DFT results

We ran r2SCANh on ZrSeS (P3m1) and found that its atomic volume is 25.4 A^3/atom.

We ran r2SCAN meta-GGA on the aluminum osmium oxide AlOsO₄ (I4₁md) and found that its total magnetic moment per atom is 0.00 Bohr magnetons per atom.

When Zr12MnAu3 (Fm-3) is calculated with DFT (PBEsol), the atomic volume is 20.0 A^3/atom.

We ran r2SCAN meta-GGA on BaAl₂O₃(TeO₃) (P1̄) and found that its ρ_calc is 4.82 g/cm³, its energy above the convex hull of competing phases is 69 meV per atom and its cohesive energy Ec is 5.49 eV/atom.

When a (101)-oriented surface of barium tantalum oxide Ba₃Ta₄O₁₂ (P4/mmm) is calculated with r2SCAN meta-GGA, the surface energy γ is 1.26 J m⁻².

When the chromium silver germanide CrAgGe₂ (P4/mmm) is calculated with r2SCAN meta-GGA (remark: the magnetic order is undecided), the total magnetic moment per atom is 0.14 Bohr magnetons per atom.

When intermetallic VWCu₂ (P3̄) is calculated with r2SCAN meta-GGA, the ρ_calc is 11.44 g/cm³, the energy above the convex hull of competing phases is 37 meV per atom, the cohesive energy Ec is 5.11 eV/atom and the N(EF) is 0.60 per eV per atom.

When the gallium tin vanadium oxide Ga₂SnVO₄ (P2₁/m) is calculated with r2SCAN+U+rVV10, the ρ_calc is 5.83 g/cm³, the energy above the convex hull of competing phases is 109 meV per atom and the N(EF) is 0.22 per eV per atom.